Calculated properties

| Crystal | Space group | System | Method | Remark | Result |
|---|---|---|---|---|---|
| aqueous conversion of [Co(C2H2N3)(H2O)5]⁺ (octahedral, quartet, ligand bound by 1 ring N) to [Co(C2H3N3)(OH)(H2O)3]⁺ (trigonal bipyramidal, quartet, ligand bound by 1 ring N, protonated at ring N) | - | balanced by liquid water; ligand, in any protonation state: 1,2,4-triazole | LC-ωPBE-D3(BJ)/SMD//B3LYP-D4 with no outer waters | not checked against measurements | standard free energy change ΔG° at 25 °C 12.0 kJ/mol |
| *Ta(NH3)Cl4 → *Ta(HCl)(NH2)Cl3 on ε-TaN(10-11) (N-terminated) | - | - | harmonic transition-state theory on r2SCAN+rVV10//rev-vdW-DF2 | the same calculation in rev-vdW-DF2 missed its lab check on barriers; only an estimate, as no saddle converged; further bonds break past the saddle | base-10 logarithm of the forward reaction rate constant in s⁻¹ at 200 °C -4.7; base-10 logarithm of the forward reaction rate constant in s⁻¹ at 300 °C -1.3; base-10 logarithm of the forward reaction rate constant in s⁻¹ at 400 °C 1.0; 300 °C reverse rate constant, log10(k/s⁻¹) 6.3 |
| reaction of adsorbed CuI with adsorbed Si to give adsorbed Cu and adsorbed SiI on the (111) surface of copper | - | - | rev-vdW-DF2 | this method missed its lab check; only an estimate, as no saddle converged; the top lies below the separated reactants or products | barrier height from the separately adsorbed reactants 0.17 eV |
| Zr6CoAs2 | P-62m | r2SCAN structure | r2SCAN + Boltzmann transport with a constant mean free path | this method missed its lab check; so anisotropic that a polycrystal's value can lie far from the mean | apparent charge-carrier density from the modulus of the mean Hall constant at 295 K 2.45 ×10²² cm⁻³; μ_H(295 K) per nm of mean free path 1.64 cm²/(V s) |
| transformation of Ti(OH)3(OHf(OH)3) into HfCl(OH)3 and Ti(OH)4 by reaction with HCl under aqueous conditions | - | undissociated molecules at 1 mol/L in pure water, no explicit solvent | DLPNO-CCSD(T)/CBS//B3LYP-D4 plus ωB97M-V/SMD solvation | checked against only a few measurements | Δ_rG(25 °C) -16.8 kJ/mol |
| diffusion of the Ir vacancy along the metastable form of the coincidence interface of IrAl(110) with O-terminated α-quartz SiO2(0001) | - | matched at 10:6 surface cells, rotated by 0°, SiO2 strained by 1.4% and -0.6% | PBEsol | the same calculation in r2SCAN missed its lab check; an idealized interface; the clean interface may be only metastable | segregation energy referenced to the identical defect in bulk IrAl (negative values favor segregation) -0.91 eV |
| reactant complex of the gas-phase protolysis Ir(acac)(cod) + HI → Ir(cod)I + Hacac | - | singlet; Hacac: acetylacetone (enol), acac: acetylacetonate, cod: 1,5-cyclooctadiene | PW6B95-D3(BJ)//ωB97X-D3(BJ) | not checked against measurements | H − H(separated reactants) at 298 K -49.4 kJ/mol |
| transformation of H2O2 plus GeH2(OH)(SiH3) into H2O plus GeH2(OH)(OSiH3) under aqueous conditions | - | undissociated molecules at 1 mol/L in pure water, no explicit solvent | r2SCAN-D4/SMD//B3LYP-D4 | checked against only a few measurements | Δ_rG(25 °C) -442.4 kJ/mol |
| amorphous InGaZnO4 of low density (5.24 g/cm³) | - | O atom (bonded to 2 In and 1 Ga; 2.70 Å from the defect) at an O vacancy holding two H (charge 0; as two H on metals; the missing O was bonded to 2 Ga and 1 Zn; nearest metals Ga at 1.9 Å, Zn at 2.1 Å, Ga at 2.2 Å, In at 3.4 Å and Ga at 3.7 Å) | r2SCAN | not checked against measurements; a learned potential made the glass; with the core hole its sign may differ | O 1s binding energy shift without final-state effects, relative to the O average in the defect-free film -0.09 eV; O 1s binding energy shift in the initial-state approximation, relative to the same atom without the defect -0.08 eV |
| the reaction cyclo[C(CH2CH3)(SiH2)CHCHCHCH]* → cyclo[C(CH2CH3)(SiH)CHCHCHCH]* + H* on Si-terminated CoSi2(111) | - | - | r2SCAN+rVV10//rev-vdW-DF2 | not checked against measurements | surface reaction energy ΔE, each adsorbate in its own cell -0.39 eV |
| annealed O adlayer on MnP-type PtSi(010), randomly deposited, areal density 15.0 atoms/nm² | - | mean of 2 samples, 134 Å² surface cell | r2SCAN | - | d(Pt–O), mean over bonds between added atoms and substrate 2.20 Å; d(Si–O), mean over bonds between added atoms and substrate 1.65 Å |
| three-reactant thermal ALD of molybdenum on the Mo(110) facet, with a MoCl4 dose, then a NH3 dose, then a H2 dose | - | doses: 10 Pa for 2 s then 100 Pa for 10 s then 100 Pa for 10 s, with 5 s purges | a mean-field microkinetic model on optB88-vdW//rev-vdW-DF2 (worse than guessing on published processes) | this model missed its lab check; self-limited growth, with solid Mo2N favoured | net Mo loading per cycle at T = 400 °C 0.52 atoms/nm² |